According to TASK on r2SCAN geometries, F-43m SiGe with [Tl_Ge] = 1.5×10²¹ cm⁻³ (6.25% of Ge sites) (atomically ordered alloy, neutral dopants on a regular lattice, r2SCAN cell of the dopant-free crystal, SOC off) (remark: not checked against measurements) has an E_VBM − EF of the pure host at equal hole concentration with a homogeneous compensating background charge of 0.499 eV. At the DFT-r2SCAN level, N on O's site in monoclinic HfO2 (space group P21/c) (in its lowest form at each charge) (remark: not checked against measurements) shows a lowest diagonal component of the elastic dipole tensor in its principal axes, for charge state -1 and a Fermi level at the valence band edge (positive if it swells the crystal) of 1.2 eV, a middle of the three eigenvalues of the elastic dipole P, charge state q = -1, Fermi level pinned at the VBM, P > 0 for expansion of 2.1 eV and a most positive principal value of the elastic dipole tensor for charge state -1, Fermi level pinned at the VBM (positive for an expansive defect) of 6.3 eV. At the PBE0-D3(BJ)//ωB97X-D3(BJ) level, the gas-phase electron-impact dissociative ionization VH4 + e⁻ → H⁺ + VH3 + 2e⁻ (remark: not checked against measurements) shows a thermochemical threshold at 0 K of 15.20 eV. According to DFT-r2SCAN, the silver interstitial in titanium disilicide (space group Fddd) (remark: not checked against measurements) has a solution energy of Ag relative to bulk Ag of 4.23 eV. According to r2SCAN+rVV10, OH/fluorinated rutile-TiO2(110) (F_t 5.2 nm⁻², F_br 5.2 nm⁻²) (molecularly adsorbed at 0.87 per nm²) (remark: not checked against measurements; a self-trapped state could be lower; the gap nearly closes, so it's sensitive to the cell and method; depends on the slab's thickness; the surface is metastable, as it has a lower form; a bond of the surface opens) has an energy of adsorption, negative when adsorption is favorable of -1.22 eV. According to CCSD(T)//ωB97X-D3(BJ), the gas-phase dissociative electron attachment e⁻ + AlMe2(OAc) → AlMe(OAc) + CH3⁻ (remark: not checked against measurements) has a thermochemical threshold at 0 K of 3.65 eV. According to optB88-vdW//rev-vdW-DF2, Ru(cyclo[CCHCHCHCH]) adsorbed on Ru(10-15) (remark: the same calculation in rev-vdW-DF2 missed its lab check) has an E_f [reference phases: Ru(s), CH4(g), H2(g)] of 4.22 eV. According to DFT-r2SCAN, the Σ67 (337)[1-10] symmetric tilt grain boundary in fcc Cu (remark: a lower structure may exist; may depend on the cell's size) has a d_min(Cu-Cu) of 2.36 Å. At the HSE06-D3//r2SCAN+rVV10 level, bis(N,N'-diisopropylacetamidinato)iron adsorbed on α-cristobalite SiO2(101) with 4.9 single silanols per nm² (molecularly adsorbed at 0.61 per nm²) (remark: the same calculation in r2SCAN+rVV10 missed its lab check) shows an energy of adsorption, negative when adsorption is favorable of -1.32 eV. At the ωB97M-V//ωB97X-D3(BJ) level, the product complex of the gas-phase reaction Hf(CH3O)(MeCp)2(CH3) + B(OH)(OSiH3)2 → Hf(OB(OSiH3)2)(MeCp)2(CH3) + CH3OH (singlet; second reactant: a molecular model of boron's hydroxyl; surface modeled: silica) (remark: not checked against measurements) shows an enthalpy relative to the separated reactants at 298 K of -59.5 kJ mol⁻¹. At the harmonic transition-state theory on r2SCAN+rVV10//rev-vdW-DF2 level, the reaction RuF5* + SiCl3* → RuF4* + SiCl3F* on Ru/Si-terminated CsCl-type RuSi(110) (remark: the same calculation in rev-vdW-DF2 missed its lab check on barriers; only an estimate, as no saddle converged; further bonds break past the saddle) shows a base-10 logarithm of the per-site forward rate constant in s⁻¹ at 200 °C and unit coverages of -2.2, a base-10 logarithm of the per-site forward rate constant in s⁻¹ at 300 °C and unit coverages of -0.1, a base-10 logarithm of the per-site forward rate constant in s⁻¹ at 400 °C and unit coverages of 1.4 and a base-10 logarithm of the per-site reverse rate constant in s⁻¹ at 300 °C and unit coverages of 4.7. According to rev-vdW-DF2, the formation of surface-bound cyclopentadienyl and SiI2 from adsorbed cyclo[CH(SiI2)CHCHCHCH] on the Ni termination of δ-Ni2Si(100) (lattice constants b < a < c) (remark: this method missed its lab check) has a reaction barrier measured from the adsorbed reactant of 1.37 eV. According to DFT-HSE06, a cobalt dopant on a boron site in h-boron nitride (remark: this method missed its lab check) has a maximum stable charge state of 1 e. According to RPBE, an Al adatom on W(110) (remark: the same calculation in r2SCAN+rVV10 missed its lab check on barriers) has an activation energy for adatom hopping along the easiest direction of 0.525 eV. At the B2GP-PLYP-D3(BJ)//ωB97X-D3(BJ) level, the gas-phase ion-pair dissociation e⁻ + H2O → OH⁻ + H⁺ + e⁻ (remark: not checked against measurements) shows a thermochemical threshold at 0 K of 16.76 eV. At the PBE0-D3(BJ)//ωB97X-D3(BJ) level, the gas-phase electron-impact dissociative ionization Si(CF3)Cl3 + e⁻ → Cl⁺ + Si(CF3)Cl2 + 2e⁻ (remark: not checked against measurements) shows a thermochemical threshold at 0 K of 17.59 eV.